DFT results

With PBE, we obtain for CdAlGaS4 [P2] (2 + 2 superlattice) an average distance d_avg from Ga to the 4 nearest atoms of 2.310 Å and an average distance d_avg from Al to the 4 nearest atoms of 2.276 Å. With PBEsol, we obtain for ScGaAl2O6 [Cm] (1 + 1 superlattice) an average distance d_avg from Ga to the 4 nearest atoms of 1.839 Å and an average distance d_avg from Sc to the 4 nearest atoms of 2.059 Å. Calculations on ordered In0.5Ga0.5Sb0.75As0.25 [Cm] (1 + 1 superlattice) with PBE yield an average distance d_avg from Ga to the 4 nearest atoms of 2.690 Å and an average distance d_avg from In to the 4 nearest atoms of 2.784 Å. Calculations on ordered GaSb0.75As0.25 [Cm] with PBE yield an average distance d_avg from Ga to the 4 nearest atoms of 2.643 Å. Calculations on AlGaPSb [Pm] (1 + 1 superlattice) with PBE yield an average distance d_avg from Ga to the 4 nearest atoms of 2.550 Å and an average distance d_avg from Al to the 4 nearest atoms of 2.543 Å.